Simulation summary

hydrogenated amorphous SiCN with 39 atomic percent hydrogen (simulated as Si36N22C28H54), reaction Si-N + H2 → Si-H + H-N of one molecule with one Si-N bond, local environment of one bond chosen for a low-lying saddle point: length 1.75 Å, target Si attached to 2 N and 2 C, departing N attached to 1 H and 2 Si at 108° and 115° relative to the bond / transition-state theory on r2SCAN+rVV10 (remark: not checked against measurements; the glass is a bond-switching model; the highest of 2 saddles; the attacked bond doesn't fully break; no tunnelling or back reaction) / log10 of the prefactor in s⁻¹ (including the zero-point term, 900 °C): 9.1
OSG (SiCOH) with one methyl group per three Si atoms (modeled as Si30C10O55H30), reaction Si-O + NH3 → Si-NH2 + H-O of one molecule with one Si-O bond, breaking one 1.63 Å bond, chosen for its low saddle-point energy, between an attacked Si with 4 O ligands and a leaving O linking 2 Si at an angle of 126° / transition-state theory on r2SCAN+rVV10 (remark: not checked against measurements; the glass is a bond-switching model; no tunnelling or back reaction) / log10 of the prefactor in s⁻¹ (including the zero-point term, 25 °C): 10.8 / log10 of the rate constant in s⁻¹ (once the molecule is beside the bond, 400 °C): 3.0 / log10 of the rate per bond in s⁻¹ (in equilibrium with the gas at 1 bar, 400 °C): 0.4 / log10 of the prefactor in s⁻¹ (including the zero-point term, 400 °C): 10.3 / log10 of the rate constant in s⁻¹ (once the molecule is beside the bond, 900 °C): 5.9 / log10 of the rate per bond in s⁻¹ (in equilibrium with the gas at 1 bar, 900 °C): 2.4
methyl-terminated OSG (SiCOH) with Me/Si ≈ 0.67 (Si27C18O45H54 cell), reaction Si-CH3 + HBr → Si-Br + CH4 of one molecule with one Si-CH3 bond, for one 1.85 Å Si–C bond selected for low transition-state energy, attacked Si coordinated by 3 O and 1 C, leaving C by 3 H and 1 Si, at 110°, 111° and 112° to the breaking bond / transition-state theory on r2SCAN+rVV10 (remark: not checked against measurements; the glass is a bond-switching model; no tunnelling or back reaction) / log10 of the prefactor in s⁻¹ (including the zero-point term, 25 °C): 11.9 / log10 of the rate constant in s⁻¹ (once the molecule is beside the bond, 400 °C): 0.7 / log10 of the rate per bond in s⁻¹ (in equilibrium with the gas at 1 bar, 400 °C): -4.1 / log10 of the prefactor in s⁻¹ (including the zero-point term, 400 °C): 12.3 / log10 of the rate constant in s⁻¹ (once the molecule is beside the bond, 900 °C): 5.7 / log10 of the rate per bond in s⁻¹ (in equilibrium with the gas at 1 bar, 900 °C): 0.2
vitreous SiO2, reaction Si-O + CH3OH → Si-OCH3 + H-O of one molecule with one Si-O bond, single typical site: bond length 1.61 Å, Si under attack with 4 O neighbors, departing O with 2 Si neighbors and a bond angle of 158° / transition-state theory on r2SCAN+rVV10 (remark: not checked against measurements; a learned potential made the glass; rough, as the saddle's unstable mode wasn't resolved; no tunnelling or back reaction) / log10 of the prefactor in s⁻¹ (including the zero-point term, 900 °C): 12.1
x = 1.5 composition of a-SiOₓ modeled by Si44O66, reaction Si-O + HF → Si-F + H-O of one molecule with one Si-O bond, at one Si–O bond (1.66 Å) chosen for its low-lying transition state, where the attacked Si has 3 O and 1 Si neighbors and the leaving O has 2 Si neighbors and a bond angle of 121° / transition-state theory on r2SCAN+rVV10 (remark: not checked against measurements; the glass is a bond-switching model; the highest of 2 saddles; no tunnelling or back reaction) / log10 of the prefactor in s⁻¹ (including the zero-point term, 900 °C): 12.4
Si40O40N18C10H14 model of amorphous SiOCN with 11 at.% hydrogen, reaction Si-N + H2O → Si-OH + H-N of one molecule with one Si-N bond, one site chosen for a low TS energy: bond length 1.68 Å, Si under attack bound to 3 O and 1 N, departing N bound to 1 H and 2 Si at 118° and 125° from the bond / transition-state theory on r2SCAN+rVV10 (remark: not checked against measurements; the glass is a bond-switching model; the attacked bond doesn't fully break; no tunnelling or back reaction) / log10 of the prefactor in s⁻¹ (including the zero-point term, 25 °C): 14.0 / log10 of the rate constant in s⁻¹ (once the molecule is beside the bond, 400 °C): 7.2 / log10 of the rate per bond in s⁻¹ (in equilibrium with the gas at 1 bar, 400 °C): 4.0 / log10 of the prefactor in s⁻¹ (including the zero-point term, 400 °C): 13.1 / log10 of the rate constant in s⁻¹ (once the molecule is beside the bond, 900 °C): 9.4 / log10 of the rate per bond in s⁻¹ (in equilibrium with the gas at 1 bar, 900 °C): 4.5
hydrogenated amorphous carbon (a-C:H) with 36% H (modelled as C96H54), reaction C=C + H2O → C(OH)-CH of one molecule with one C=C bond, at one 1.34 Å bond picked as typical, with the attacked C bonded to 1 H and 2 C, and the double bond's other C to 1 H and 2 C at angles of 119° and 121° to the bond / transition-state theory on r2SCAN+rVV10 (remark: not checked against measurements; the glass is a bond-switching model; no tunnelling or back reaction) / log10 of the prefactor in s⁻¹ (including the zero-point term, 25 °C): 14.4 / log10 of the rate constant in s⁻¹ (once the molecule is beside the bond, 400 °C): -5.5 / log10 of the rate per bond in s⁻¹ (in equilibrium with the gas at 1 bar, 400 °C): -13.8 / log10 of the prefactor in s⁻¹ (including the zero-point term, 400 °C): 13.4 / log10 of the rate constant in s⁻¹ (once the molecule is beside the bond, 900 °C): 2.2 / log10 of the rate per bond in s⁻¹ (in equilibrium with the gas at 1 bar, 900 °C): -5.4
FSG (SiOF) with 7 at.% F (modeled as Si36F8O68), reaction Si-F + HCl → Si-Cl + HF of one molecule with one Si-F bond, attack at a single representative 1.58 Å bond, on a four-coordinate Si with F at 1.58 Å and O at 1.60, 1.60 and 1.63 Å, departing F bound to 1 Si / transition-state theory on r2SCAN+rVV10 (remark: not checked against measurements; the glass is a bond-switching model; no tunnelling or back reaction) / log10 of the prefactor in s⁻¹ (including the zero-point term, 900 °C): 12.0
hydrogenated amorphous silicon carbide (SiC:H) with 42% H (modelled as Si40C44H60), reaction Si-Si + HF → Si-F + H-Si of one molecule with one Si-Si bond, at one 2.21 Å bond picked as typical, with the attacked Si bonded to 1 H, 2 C and 1 Si, and the leaving Si to 3 C and 1 Si at angles of 88°, 100° and 115° to the bond / transition-state theory on r2SCAN+rVV10 (remark: not checked against measurements; the glass is a bond-switching model; other bonds change too; the attacked bond doesn't fully break; no tunnelling or back reaction) / log10 of the prefactor in s⁻¹ (including the zero-point term, 900 °C): 12.9
Si28B6P4O75 glass (a borophosphosilicate with Si, B and P in the atomic proportions 14:3:2), reaction B-O + NH3 → B-NH2 + H-O of one molecule with one B-O bond, local environment of one typical 1.36 Å bond: 3 O around the attacked B, 1 B and 1 Si around the departing O, with a 127° bond angle at the latter / transition-state theory on r2SCAN+rVV10 (remark: not checked against measurements; the glass is a bond-switching model; no tunnelling or back reaction) / log10 of the prefactor in s⁻¹ (including the zero-point term, 25 °C): 15.5 / log10 of the rate constant in s⁻¹ (once the molecule is beside the bond, 400 °C): 0.9 / log10 of the rate per bond in s⁻¹ (in equilibrium with the gas at 1 bar, 400 °C): -2.3 / log10 of the prefactor in s⁻¹ (including the zero-point term, 400 °C): 14.1 / log10 of the rate constant in s⁻¹ (once the molecule is beside the bond, 900 °C): 6.2 / log10 of the rate per bond in s⁻¹ (in equilibrium with the gas at 1 bar, 900 °C): 1.0
amorphous silicon oxycarbide with 9% C and no H (modelled as Si42C10O64), reaction Si-O + HF → Si-F + H-O of one molecule with one Si-O bond, at one 1.68 Å bond picked for a low product, with the attacked Si bonded to 3 O and 1 C, and the leaving O to 2 Si at an angle of 125° to the bond / transition-state theory on r2SCAN+rVV10 (remark: not checked against measurements; the glass is a bond-switching model; no tunnelling or back reaction) / log10 of the prefactor in s⁻¹ (including the zero-point term, 900 °C): 12.1
OH-containing amorphous SiO2 (OH/Si molar ratio 1/6, cell composition Si36O75H6), reaction Si-O + NH3 → Si-NH2 + H-O of one molecule with one Si-O bond, single typical site: bond length 1.61 Å, Si under attack with 4 O neighbors, departing O with 2 Si neighbors and a bond angle of 156° / transition-state theory on r2SCAN+rVV10 (remark: not checked against measurements; the glass is a bond-switching model; no tunnelling or back reaction) / log10 of the prefactor in s⁻¹ (including the zero-point term, 900 °C): 11.6